Computed values

| crystal | case | functional | gain in potential energy (at 2.13 fs) [eV] | gain in potential energy (at 4.93 fs) [eV] | gain in potential energy (at 9.1 fs) [eV] | gain in potential energy (at 15.05 fs) [eV] |
|---|---|---|---|---|---|---|
| clean Si(100)-p(2×2) buckled-dimer surface after addition of 5.1 H atoms per nm² | recoil ejection of H from the surface, single trajectory, topmost H bonded to 1 surface Si atom and given 3.707 eV of kinetic energy along the outward normal, 1.18 nm² supercell, T = 0 K | r2SCAN molecular dynamics | 1.09 | 2.46 | 3.10 | 3.37 |